First-principles data

gaseous InBr3(thf)⁻, doublet, anion of: tribromo(tetrahydrofuran)indium / ωB97X-D3(BJ) / shortest In-Br distance (center to ligand): 2.643 Å / longest In-Br distance (center to ligand): 2.677 Å / In-O distance: 2.435 Å / smallest Br-In-Br angle: 117 degrees / largest Br-In-Br angle: 119 degrees / smallest Br-In-O angle: 80 degrees
gaseous InBr3(thf), name: tribromo(tetrahydrofuran)indium / ωB97X-D3(BJ) / shortest In-Br distance (center to ligand): 2.442 Å / longest In-Br distance (center to ligand): 2.460 Å / In-O distance: 2.218 Å / smallest Br-In-Br angle: 117 degrees / largest Br-In-Br angle: 121 degrees / smallest Br-In-O angle: 95 degrees
gaseous InBr3(OH2) / PBE0-D3(BJ) / shortest In-Br distance (centre to ligand): 2.446 Å / longest In-Br distance (centre to ligand): 2.469 Å / In-O distance (centre to ligand): 2.314 Å / intrinsic atomic orbital charge on the central In: 0.82 e / Bader charge on the central In: 1.51 e